{"formula": "cubic SZn2Zr4", "sg": "Fd-3m, cubic", "xc": "DFT-r2SCAN", "remark": "the magnetic order is undecided", "magnetic moment [Bohr magnetons per atom]": 0.19}
{"formula": "Y4ZnSi3", "sg": "Pmm2", "xc": "DFT-r2SCAN", "remark": "the magnetic order is undecided", "magnetic moment [Bohr magnetons per atom]": 0.01}
{"formula": "hexagonal Cu2Ta", "sg": "P63/mmc, hexagonal", "xc": "DFT-r2SCAN", "magnetic moment [Bohr magnetons per atom]": 0.36}
{"formula": "hexagonal ErO19Ta7", "sg": "P-6c2, hexagonal", "xc": "DFT-r2SCAN", "remark": "4f moments left out", "magnetic moment [Bohr magnetons per atom]": 0.00}